Calculations on KInGe [P-6m2] with MACE-MPA-0 (machine-learned potential) yield an elastic constant C44 of 8.81 GPa, a Poisson's ratio (Hill average) of 0.275, a longitudinal speed of sound in a polycrystal of 3.367 km/s, a transverse speed of sound in a polycrystal of 1.877 km/s and an elastic Debye temperature of 193.4 K.

With MACE-MPA-0 (machine-learned potential), we obtain for PtLi2Cu4 [I4/mmm] an elastic constant C44 of 53.36 GPa, a Poisson's ratio (Hill average) of 0.308, a longitudinal speed of sound in a polycrystal of 4.200 km/s, a transverse speed of sound in a polycrystal of 2.214 km/s and an elastic Debye temperature of 304.7 K.

Calculations on CaTa2O6 [P4/mmm] with MACE-MPA-0 (machine-learned potential) yield an elastic constant C44 of 52.14 GPa, a Poisson's ratio (Hill average) of 0.308, a longitudinal speed of sound in a polycrystal of 6.823 km/s, a transverse speed of sound in a polycrystal of 3.596 km/s and an elastic Debye temperature of 499.2 K.

With SevenNet-0 (machine-learned potential), we obtain for Pd2PtAg [P4/mmm] an elastic constant C44 of 62.70 GPa, a Poisson's ratio (Hill average) of 0.368, a longitudinal speed of sound in a polycrystal of 4.053 km/s, a transverse speed of sound in a polycrystal of 1.852 km/s and an elastic Debye temperature of 246.2 K.

Calculations on YRuZn2 [I4/mmm] with PET-OMAD-S (machine-learned potential) yield an elastic constant C44 of 63.25 GPa, a Poisson's ratio (Hill average) of 0.362, a longitudinal speed of sound in a polycrystal of 4.523 km/s, a transverse speed of sound in a polycrystal of 2.103 km/s and an elastic Debye temperature of 278.1 K.

With PET-MAD-S 1.6 (machine-learned potential), we obtain for AgGa3As2Te2 [P-4m2] an elastic constant C44 of 28.34 GPa, a Poisson's ratio (Hill average) of 0.297, a longitudinal speed of sound in a polycrystal of 3.905 km/s, a transverse speed of sound in a polycrystal of 2.100 km/s and an elastic Debye temperature of 233.8 K.

Calculations on Ta2ZnGa3 [R-3m] with PET-MAD-S 1.6 (machine-learned potential) yield an elastic constant C44 of 90.91 GPa, a Poisson's ratio (Hill average) of 0.255, a longitudinal speed of sound in a polycrystal of 4.986 km/s, a transverse speed of sound in a polycrystal of 2.857 km/s and an elastic Debye temperature of 383.2 K.

Calculations on Ba2AuAs [R3m] with MACE-MPA-0 (machine-learned potential) yield an elastic constant C44 of 8.39 GPa, a Poisson's ratio (Hill average) of 0.315, a longitudinal speed of sound in a polycrystal of 2.484 km/s, a transverse speed of sound in a polycrystal of 1.291 km/s and an elastic Debye temperature of 127.0 K.